First-principles data

When InGaSe3 (indium gallium selenide) (space group P6_1) is calculated with Boltzmann equation in r2SCAN, the fraction of the phonon thermal conductivity carried by interband tunneling at 300 K (r2SCAN BTE) is 9.00 %, the lattice thermal conductivity anisotropy κ_max/κ_min at 300 K (r2SCAN) is 1.22, the κ_lat along the lowest-conductivity axis (T = 300 K, r²SCAN) is 1.73 W m⁻¹ K⁻¹, the mean phonon Γ/ω (r2SCAN, 300 K) is 2.0 % and the isotropic average of the lattice thermal conductivity tensor at 300 K (Boltzmann transport, r2SCAN meta-GGA) is 1.86 W m⁻¹ K⁻¹.